Computed values

When KZn4SbO7 (space group P63mc) is calculated with DFT (r2SCAN), the aa component of the lattice thermal conductivity tensor at 300 K (BTE with r2SCAN force constants) is 4.78 W/m-K, the b-axis κ_l at T = 300 K obtained by solving the BTE with the r²SCAN functional is 4.78 W/m-K, the c-axis lattice thermal conductivity at 300 K from the Boltzmann transport equation with r2SCAN is 4.41 W/m-K, the r2SCAN BTE mean free path Λ_50 at 50% thermal conductivity accumulation at 300 K is 27.8 nm, the isotopically pure average lattice thermal conductivity at 300 K (r2SCAN, BTE) is 4.73 W/m-K and the relative weight of four-phonon processes in the scattering of heat-conducting phonons at 300 K (r2SCAN Boltzmann transport) is 19.1 %.

When Y2CrSbO7 (space group Imma, #74) is calculated with DFT (r2SCAN) (remark: without scattering by spins), the aa component of the lattice thermal conductivity tensor at 300 K (BTE with r2SCAN force constants) is 3.46 W/m-K, the b-axis κ_l at T = 300 K obtained by solving the BTE with the r²SCAN functional is 4.18 W/m-K, the c-axis lattice thermal conductivity at 300 K from the Boltzmann transport equation with r2SCAN is 4.19 W/m-K, the isotopically pure average lattice thermal conductivity at 300 K (r2SCAN, BTE) is 3.94 W/m-K and the κ_L along the highest-κ direction at 300 K (r2SCAN, BTE) is 4.19 W/m-K.

When hexagonal lanthanum oxysulfide is calculated with DFT (r2SCAN), the aa component of the lattice thermal conductivity tensor at 300 K (BTE with r2SCAN force constants) is 11.72 W/m-K, the b-axis κ_l at T = 300 K obtained by solving the BTE with the r²SCAN functional is 11.72 W/m-K, the c-axis lattice thermal conductivity at 300 K from the Boltzmann transport equation with r2SCAN is 8.64 W/m-K, the r2SCAN BTE mean free path Λ_50 at 50% thermal conductivity accumulation at 300 K is 74.2 nm, the isotopically pure average lattice thermal conductivity at 300 K (r2SCAN, BTE) is 10.71 W/m-K and the relative weight of four-phonon processes in the scattering of heat-conducting phonons at 300 K (r2SCAN Boltzmann transport) is 4.0 %. In the lab, La2O2S (P-3m1) shows a thermal conductivity of 0.05 W/(cm K), or 5 W/(m K) (hexagonal, single crystal).

We ran r2SCAN+rVV10 on Sr2P2Se6 (space group P21/c) and found that its aa component of the lattice thermal conductivity tensor at 300 K (BTE with r2SCAN force constants) is 1.28 W/m-K, its b-axis κ_l at T = 300 K obtained by solving the BTE with the r²SCAN functional is 1.22 W/m-K, its c-axis lattice thermal conductivity at 300 K from the Boltzmann transport equation with r2SCAN is 1.56 W/m-K, its r2SCAN BTE mean free path Λ_50 at 50% thermal conductivity accumulation at 300 K is 28.4 nm, its isotopically pure average lattice thermal conductivity at 300 K (r2SCAN, BTE) is 1.33 W/m-K and its relative weight of four-phonon processes in the scattering of heat-conducting phonons at 300 K (r2SCAN Boltzmann transport) is 7.1 %.

When fergusonite lanthanum niobate is calculated with DFT (r2SCAN), the aa component of the lattice thermal conductivity tensor at 300 K (BTE with r2SCAN force constants) is 2.83 W/m-K, the b-axis κ_l at T = 300 K obtained by solving the BTE with the r²SCAN functional is 2.34 W/m-K, the c-axis lattice thermal conductivity at 300 K from the Boltzmann transport equation with r2SCAN is 3.32 W/m-K, the r2SCAN BTE mean free path Λ_50 at 50% thermal conductivity accumulation at 300 K is 5.7 nm, the isotopically pure average lattice thermal conductivity at 300 K (r2SCAN, BTE) is 2.84 W/m-K and the relative weight of four-phonon processes in the scattering of heat-conducting phonons at 300 K (r2SCAN Boltzmann transport) is 20.0 %.

We ran DFT (r2SCAN) on La6MoO12 (space group R-3, #148) and found that its aa component of the lattice thermal conductivity tensor at 300 K (BTE with r2SCAN force constants) is 2.81 W/m-K, its b-axis κ_l at T = 300 K obtained by solving the BTE with the r²SCAN functional is 2.81 W/m-K, its c-axis lattice thermal conductivity at 300 K from the Boltzmann transport equation with r2SCAN is 3.69 W/m-K, its r2SCAN BTE mean free path Λ_50 at 50% thermal conductivity accumulation at 300 K is 42.4 nm, its isotopically pure average lattice thermal conductivity at 300 K (r2SCAN, BTE) is 3.11 W/m-K and its relative weight of four-phonon processes in the scattering of heat-conducting phonons at 300 K (r2SCAN Boltzmann transport) is 5.5 %.

When Sb2Te2S (space group R-3m, #166) is calculated with r2SCAN+D4, the aa component of the lattice thermal conductivity tensor at 300 K (BTE with r2SCAN force constants) is 1.87 W/m-K, the b-axis κ_l at T = 300 K obtained by solving the BTE with the r²SCAN functional is 1.87 W/m-K, the c-axis lattice thermal conductivity at 300 K from the Boltzmann transport equation with r2SCAN is 0.53 W/m-K, the relative weight of four-phonon processes in the scattering of heat-conducting phonons at 300 K (r2SCAN Boltzmann transport) is 14.9 %, the r2SCAN BTE mean free path Λ_50 at 50% thermal conductivity accumulation at 300 K is 19.7 nm and the isotopically pure average lattice thermal conductivity at 300 K (r2SCAN, BTE) is 1.43 W/m-K.

We ran DFT (r2SCAN) on MgSnP2 (space group I-42d, #122) and found that its aa component of the lattice thermal conductivity tensor at 300 K (BTE with r2SCAN force constants) is 18.48 W/m-K, its b-axis κ_l at T = 300 K obtained by solving the BTE with the r²SCAN functional is 18.48 W/m-K, its c-axis lattice thermal conductivity at 300 K from the Boltzmann transport equation with r2SCAN is 21.49 W/m-K, its r2SCAN BTE mean free path Λ_50 at 50% thermal conductivity accumulation at 300 K is 256.9 nm, its isotopically pure average lattice thermal conductivity at 300 K (r2SCAN, BTE) is 20.65 W/m-K and its relative weight of four-phonon processes in the scattering of heat-conducting phonons at 300 K (r2SCAN Boltzmann transport) is 7.6 %.

When Ag2B2SeS3 (space group C2, #5) is calculated with DFT (r2SCAN), the aa component of the lattice thermal conductivity tensor at 300 K (BTE with r2SCAN force constants) is 1.34 W/m-K, the b-axis κ_l at T = 300 K obtained by solving the BTE with the r²SCAN functional is 1.54 W/m-K, the c-axis lattice thermal conductivity at 300 K from the Boltzmann transport equation with r2SCAN is 1.52 W/m-K, the r2SCAN BTE mean free path Λ_50 at 50% thermal conductivity accumulation at 300 K is 4.5 nm, the isotopically pure average lattice thermal conductivity at 300 K (r2SCAN, BTE) is 1.49 W/m-K and the relative weight of four-phonon processes in the scattering of heat-conducting phonons at 300 K (r2SCAN Boltzmann transport) is 24.9 %.

When Na2PdSe2 (space group Cmc21, #36) is calculated with r2SCAN+rVV10, the aa component of the lattice thermal conductivity tensor at 300 K (BTE with r2SCAN force constants) is 3.79 W/m-K, the b-axis κ_l at T = 300 K obtained by solving the BTE with the r²SCAN functional is 0.95 W/m-K, the c-axis lattice thermal conductivity at 300 K from the Boltzmann transport equation with r2SCAN is 0.77 W/m-K, the r2SCAN BTE mean free path Λ_50 at 50% thermal conductivity accumulation at 300 K is 10.6 nm, the isotopically pure average lattice thermal conductivity at 300 K (r2SCAN, BTE) is 1.85 W/m-K and the relative weight of four-phonon processes in the scattering of heat-conducting phonons at 300 K (r2SCAN Boltzmann transport) is 14.0 %.

We ran DFT (r2SCAN) on Ag2MgSiTe4 (space group I-42m, #121) and found that its aa component of the lattice thermal conductivity tensor at 300 K (BTE with r2SCAN force constants) is 1.33 W/m-K, its b-axis κ_l at T = 300 K obtained by solving the BTE with the r²SCAN functional is 1.33 W/m-K, its c-axis lattice thermal conductivity at 300 K from the Boltzmann transport equation with r2SCAN is 0.94 W/m-K, its r2SCAN BTE mean free path Λ_50 at 50% thermal conductivity accumulation at 300 K is 31.2 nm, its isotopically pure average lattice thermal conductivity at 300 K (r2SCAN, BTE) is 1.22 W/m-K and its relative weight of four-phonon processes in the scattering of heat-conducting phonons at 300 K (r2SCAN Boltzmann transport) is 25.1 %.

We ran DFT (r2SCAN) on antiperovskite K3OI and found that its aa component of the lattice thermal conductivity tensor at 300 K (BTE with r2SCAN force constants) is 0.86 W/m-K, its b-axis κ_l at T = 300 K obtained by solving the BTE with the r²SCAN functional is 0.86 W/m-K, its c-axis lattice thermal conductivity at 300 K from the Boltzmann transport equation with r2SCAN is 0.86 W/m-K, its r2SCAN BTE mean free path Λ_50 at 50% thermal conductivity accumulation at 300 K is 2.8 nm, its isotopically pure average lattice thermal conductivity at 300 K (r2SCAN, BTE) is 0.86 W/m-K and its relative weight of four-phonon processes in the scattering of heat-conducting phonons at 300 K (r2SCAN Boltzmann transport) is 25.3 %.

When ZnInAsTe (space group R3m, #160) is calculated with DFT (r2SCAN), the aa component of the lattice thermal conductivity tensor at 300 K (BTE with r2SCAN force constants) is 12.58 W/m-K, the b-axis κ_l at T = 300 K obtained by solving the BTE with the r²SCAN functional is 12.58 W/m-K, the c-axis lattice thermal conductivity at 300 K from the Boltzmann transport equation with r2SCAN is 10.14 W/m-K, the r2SCAN BTE mean free path Λ_50 at 50% thermal conductivity accumulation at 300 K is 184.6 nm, the isotopically pure average lattice thermal conductivity at 300 K (r2SCAN, BTE) is 11.95 W/m-K and the 4-phonon to total scattering rate ratio τ_4ph⁻¹/τ_tot⁻¹ for heat-carrying modes at 300 K (r2SCAN) is 13.7 %.

When CaB2C2 (space group I4/mcm, #140) is calculated with DFT (r2SCAN), the aa component of the lattice thermal conductivity tensor at 300 K (BTE with r2SCAN force constants) is 44.67 W/m-K, the b-axis κ_l at T = 300 K obtained by solving the BTE with the r²SCAN functional is 44.67 W/m-K, the c-axis lattice thermal conductivity at 300 K from the Boltzmann transport equation with r2SCAN is 14.39 W/m-K, the r2SCAN BTE mean free path Λ_50 at 50% thermal conductivity accumulation at 300 K is 25.8 nm, the isotopically pure average lattice thermal conductivity at 300 K (r2SCAN, BTE) is 38.68 W/m-K and the relative weight of four-phonon processes in the scattering of heat-conducting phonons at 300 K (r2SCAN Boltzmann transport) is 7.8 %.

We ran DFT (r2SCAN) on calcium ferrite-type CaAl2O4 (space group Pnma, #62) and found that its aa component of the lattice thermal conductivity tensor at 300 K (BTE with r2SCAN force constants) is 10.60 W/m-K, its b-axis κ_l at T = 300 K obtained by solving the BTE with the r²SCAN functional is 22.20 W/m-K, its c-axis lattice thermal conductivity at 300 K from the Boltzmann transport equation with r2SCAN is 9.71 W/m-K, its r2SCAN BTE mean free path Λ_50 at 50% thermal conductivity accumulation at 300 K is 19.9 nm, its isotopically pure average lattice thermal conductivity at 300 K (r2SCAN, BTE) is 14.34 W/m-K and its relative weight of four-phonon processes in the scattering of heat-conducting phonons at 300 K (r2SCAN Boltzmann transport) is 3.4 %.

We ran DFT (r2SCAN) on gadolinium molybdate (space group C2/c, #15) (remark: without scattering by spins) and found that its aa component of the lattice thermal conductivity tensor at 300 K (BTE with r2SCAN force constants) is 0.93 W/m-K, its b-axis κ_l at T = 300 K obtained by solving the BTE with the r²SCAN functional is 1.05 W/m-K, its c-axis lattice thermal conductivity at 300 K from the Boltzmann transport equation with r2SCAN is 0.97 W/m-K, its isotopically pure average lattice thermal conductivity at 300 K (r2SCAN, BTE) is 0.98 W/m-K and its κ_L along the highest-κ direction at 300 K (r2SCAN, BTE) is 1.05 W/m-K.

When Ac3BiO7 (space group Cmcm, #63) is calculated with DFT (r2SCAN), the aa component of the lattice thermal conductivity tensor at 300 K (BTE with r2SCAN force constants) is 1.87 W/m-K, the b-axis κ_l at T = 300 K obtained by solving the BTE with the r²SCAN functional is 2.70 W/m-K, the c-axis lattice thermal conductivity at 300 K from the Boltzmann transport equation with r2SCAN is 3.71 W/m-K, the r2SCAN BTE mean free path Λ_50 at 50% thermal conductivity accumulation at 300 K is 45.5 nm, the isotopically pure average lattice thermal conductivity at 300 K (r2SCAN, BTE) is 2.76 W/m-K and the relative weight of four-phonon processes in the scattering of heat-conducting phonons at 300 K (r2SCAN Boltzmann transport) is 19.9 %.

When Y2HfS5 (space group Pnma, #62) is calculated with r2SCAN+rVV10, the aa component of the lattice thermal conductivity tensor at 300 K (BTE with r2SCAN force constants) is 3.04 W/m-K, the b-axis κ_l at T = 300 K obtained by solving the BTE with the r²SCAN functional is 4.27 W/m-K, the c-axis lattice thermal conductivity at 300 K from the Boltzmann transport equation with r2SCAN is 3.82 W/m-K, the r2SCAN BTE mean free path Λ_50 at 50% thermal conductivity accumulation at 300 K is 40.6 nm, the isotopically pure average lattice thermal conductivity at 300 K (r2SCAN, BTE) is 3.75 W/m-K and the relative weight of four-phonon processes in the scattering of heat-conducting phonons at 300 K (r2SCAN Boltzmann transport) is 2.9 %.

When In2TeO6 (space group P42/mnm) is calculated with DFT (r2SCAN), the aa component of the lattice thermal conductivity tensor at 300 K (BTE with r2SCAN force constants) is 19.31 W/m-K, the b-axis κ_l at T = 300 K obtained by solving the BTE with the r²SCAN functional is 19.31 W/m-K, the c-axis lattice thermal conductivity at 300 K from the Boltzmann transport equation with r2SCAN is 20.50 W/m-K, the r2SCAN BTE mean free path Λ_50 at 50% thermal conductivity accumulation at 300 K is 72.8 nm, the isotopically pure average lattice thermal conductivity at 300 K (r2SCAN, BTE) is 19.91 W/m-K and the relative weight of four-phonon processes in the scattering of heat-conducting phonons at 300 K (r2SCAN Boltzmann transport) is 5.3 %.

We ran r2SCAN+rVV10 on Er3GaS6 (space group Cmc21, #36) and found that its aa component of the lattice thermal conductivity tensor at 300 K (BTE with r2SCAN force constants) is 4.20 W/m-K, its b-axis κ_l at T = 300 K obtained by solving the BTE with the r²SCAN functional is 3.02 W/m-K, its c-axis lattice thermal conductivity at 300 K from the Boltzmann transport equation with r2SCAN is 4.30 W/m-K, its r2SCAN BTE mean free path Λ_50 at 50% thermal conductivity accumulation at 300 K is 78.1 nm, its isotopically pure average lattice thermal conductivity at 300 K (r2SCAN, BTE) is 3.85 W/m-K and its relative weight of four-phonon processes in the scattering of heat-conducting phonons at 300 K (r2SCAN Boltzmann transport) is 4.7 %.

When CoGa2S4 (space group I-4) is calculated with DFT (r2SCAN) (remark: without scattering by spins), the aa component of the lattice thermal conductivity tensor at 300 K (BTE with r2SCAN force constants) is 15.35 W/m-K, the b-axis κ_l at T = 300 K obtained by solving the BTE with the r²SCAN functional is 15.35 W/m-K, the c-axis lattice thermal conductivity at 300 K from the Boltzmann transport equation with r2SCAN is 19.90 W/m-K, the isotopically pure average lattice thermal conductivity at 300 K (r2SCAN, BTE) is 17.16 W/m-K and the κ_L along the highest-κ direction at 300 K (r2SCAN, BTE) is 19.90 W/m-K.

When chalcopyrite silver aluminum sulfide (space group I-42d, #122) is calculated with DFT (r2SCAN), the aa component of the lattice thermal conductivity tensor at 300 K (BTE with r2SCAN force constants) is 1.22 W/m-K, the b-axis κ_l at T = 300 K obtained by solving the BTE with the r²SCAN functional is 1.22 W/m-K, the c-axis lattice thermal conductivity at 300 K from the Boltzmann transport equation with r2SCAN is 1.07 W/m-K, the r2SCAN BTE mean free path Λ_50 at 50% thermal conductivity accumulation at 300 K is 7.6 nm, the isotopically pure average lattice thermal conductivity at 300 K (r2SCAN, BTE) is 1.18 W/m-K and the relative weight of four-phonon processes in the scattering of heat-conducting phonons at 300 K (r2SCAN Boltzmann transport) is 30.5 %.

We ran DFT (r2SCAN) on Cs2Sb4O11 (space group C2/m) and found that its aa component of the lattice thermal conductivity tensor at 300 K (BTE with r2SCAN force constants) is 2.25 W/m-K, its b-axis κ_l at T = 300 K obtained by solving the BTE with the r²SCAN functional is 2.41 W/m-K, its c-axis lattice thermal conductivity at 300 K from the Boltzmann transport equation with r2SCAN is 2.88 W/m-K, its r2SCAN BTE mean free path Λ_50 at 50% thermal conductivity accumulation at 300 K is 11.9 nm, its isotopically pure average lattice thermal conductivity at 300 K (r2SCAN, BTE) is 2.53 W/m-K and its relative weight of four-phonon processes in the scattering of heat-conducting phonons at 300 K (r2SCAN Boltzmann transport) is 8.4 %.

When Ag2ZnSiTe4 (space group I-42m, #121) is calculated with r2SCAN+rVV10, the aa component of the lattice thermal conductivity tensor at 300 K (BTE with r2SCAN force constants) is 1.37 W/m-K, the b-axis κ_l at T = 300 K obtained by solving the BTE with the r²SCAN functional is 1.37 W/m-K, the c-axis lattice thermal conductivity at 300 K from the Boltzmann transport equation with r2SCAN is 0.91 W/m-K, the r2SCAN BTE mean free path Λ_50 at 50% thermal conductivity accumulation at 300 K is 13.8 nm, the isotopically pure average lattice thermal conductivity at 300 K (r2SCAN, BTE) is 1.24 W/m-K and the relative weight of four-phonon processes in the scattering of heat-conducting phonons at 300 K (r2SCAN Boltzmann transport) is 23.0 %.